DFT results

Formula	Space group	System	Theory	Remark	Result
Na2NbO3F	I4mm, no. 107	-	SevenNet-0 (machine-learned potential)	without LO-TO splitting	highest optical phonon frequency at Γ 781 cm^-1
K2InGaH4	Amm2	-	HSE06	-	calculated band gap E_g 1.76 eV
fluorite-type BaCl2	-	-	r2SCAN	-	largest normal-mode wavenumber at the simulation cell's Brillouin-zone center 165.5 cm^-1
Pd3Zn	Pm-3m, no. 221	-	MACE-MPA-0 (machine-learned potential)	-	average volume per atom 15.1 A^3/atom
Ti2As	P4/nmm, no. 129	-	LDA	-	DOS near E_F (about ±0.2 eV) 0.664 states/eV per atom
Ni2Co3Pd	P-6m2, no. 187	-1.5% biaxial strain in the (11-20) plane	r2SCAN	-	DOS near E_F (about ±0.2 eV) 0.911 states/eV per atom; electron spin polarization in an energy window around E_F -69.55 %; largest single-site spin moment (m_max) 2.034 μ_B; total energy per atom referenced to zero strain 4.949 meV/atom; mean in-plane stress (negative in compression) -4.629 GPa
La4Sc	R-3m, no. 166	at 2 GPa	HISS	-	DOS near E_F (about ±0.2 eV) 1.028 states/eV per atom
MnRuRhGe	F-43m, no. 216	-	HSE06	-	DOS near E_F (about ±0.2 eV) 0.338 states/eV per atom; electron spin polarization in an energy window around E_F 61.15 %; Voigt–Reuss–Hill shear modulus 106.2 GPa; VRH-averaged elastic modulus E 273.4 GPa; elastic tensor component C11 343.9 GPa; elastic tensor component C12 148.8 GPa
AgZn2InO4	I-42m, no. 121	-	PBEsol	-	ΔH_f -1.12 eV atom⁻¹
HgO2	Pa-3, no. 205	at 10 GPa	HSE06	-	lowest zone-center optical phonon frequency (negative if imaginary) 37.81 cm^-1
Na2Ca2AsP	P-4m2	-	PET-OMAD-S (machine-learned potential)	-	average volume per atom 26.2 A^3/atom
SrZrRhAl	F-43m, no. 216	-	PBEsol	-	lowest zone-center optical phonon frequency (negative if imaginary) 124.2 cm^-1
Cu2CdSnSSe3	Cm, no. 8	-	r2SCAN+rVV10	-	ΔH_f -0.47 eV atom⁻¹
In4NP2As	P3m1, no. 156	on the lattice of In4NP2Sb	LDA	-	calculated band gap E_g 0.00 eV
ordered Ge0.75Sn0.25	P-6m2, no. 187	-	PBEsol	without LO-TO splitting	highest optical phonon frequency at Γ 269 cm^-1
KRbSrCd2S4	Cm, no. 8	-	LDA	-	calculated band gap E_g 1.46 eV
Sn3Se2Te	P21/m, no. 11	-	r2SCAN	-	ΔH_f -0.35 eV atom⁻¹
AuCrO2	Cmcm, no. 63	-	DD-r2SCANH	-	calculated band gap E_g 1.83 eV
LaRhAs	I41md, no. 109	-1.5% biaxial strain in the (001) plane	PET-OMat-S (machine-learned potential)	-	lowest zone-center optical phonon frequency (negative if imaginary) 55.21 cm^-1
Fe4SiGe3	Im-3m	-	vdW-DF2	-	ΔH_f 0.25 eV atom⁻¹
WAl	P4/nmm, no. 129	-	PET-OMAD-S (machine-learned potential)	-	elastic tensor component C44 129.9 GPa; Hill-averaged Poisson ratio 0.308; longitudinal wave velocity of the polycrystalline aggregate 5.030 km s⁻¹; S-wave velocity of the polycrystalline material 2.648 km s⁻¹; Debye characteristic temperature from elastic data 356.1 K
In2TiF6	C2/m, no. 12	-	r2SCAN	doubtful: it relaxed to a cell whose proportions differ from the given one's by over 8%	compression modulus 12 GPa
Ge3Si11	R3m, no. 160	-	PET-OMat-S (machine-learned potential)	-	compression modulus 81 GPa
InGa3P3Sb	R3m	-	r2SCAN	-	ΔH_f -0.30 eV atom⁻¹